Calculated properties

* orthorhombic Cd<sub>2</sub>SrO<sub>3</sub> (No. 71): r2SCAN meta-GGA CBM effective mass 0.23 mₑ
* orthorhombic scandium tantalate (ScTaO<sub>4</sub>) (No. 65): SG4 (remark: doubtful) CBM effective mass 0.83 mₑ
* NaLiAl2Se4 (I-4): DFT (PBEsol) CBM effective mass 0.24 mₑ
* rhombohedral Y<sub>4</sub>Sr<sub>3</sub>O<sub>9</sub> (No. 146): DFT (PBEsol) CBM effective mass 0.43 mₑ
* rhombohedral ZnCdMg<sub>2</sub>Te<sub>4</sub> (No. 160): mBJ CBM effective mass 0.19 mₑ
* Cu6SnMoSe4S4 (Imm2): HSE06 hybrid DFT CBM effective mass 0.21 mₑ
* tetragonal Bi<sub>3</sub>O<sub>4</sub>I (No. 123): r2SCAN meta-GGA CBM effective mass 0.24 mₑ
* orthorhombic Al<sub>4</sub>InSbAs<sub>4</sub> (No. 44): MS-B86bl CBM effective mass 0.14 mₑ